DFT results

| formula | symmetry | case | functional | remark | result |
|---|---|---|---|---|---|
| pristine β-Si₃N₄(101̄0) | - | F atom (bonded to Si of the surface) of reacted HF (split into F (on Si) and H (on N)), adsorbed at an areal density of 0.76/nm² | r2SCAN+rVV10 | other products may be lower | length of the F-Si bond to the substrate 1.58 Å; height above the topmost non-hydrogen atom of the adsorbate-free surface 2.0 Å |
| 4H-SiC | P63mc | F on C's site next to a vacancy of C, 4H polytype, charge +1, Cs symmetry | RPBE at r2SCAN's lattice | - | length of the defect's F-Si bond 1.658 Å |
| α-quartz silicon(IV) oxide | - | Sn_Si-F_O complex, C1 geometry, q = +1 | PBEsol at r2SCAN's lattice | - | length of the defect's F-Si bond 1.597 Å |
| clean (110)-oriented RuAl surface | - | F atom (bonded to Si, and to Ru of the surface) of intact adsorbed SiF4, adsorbed at an areal density of 1.00/nm² | r2SCAN+rVV10 | partly dissociated, with a bond stretched by over 18%; at best metastable, as a reacted form is lower | fluorine–silicon bond length 1.65 Å; length of the F-Ru bond to the substrate 2.36 Å; height above the topmost non-hydrogen atom of the adsorbate-free surface 2.3 Å |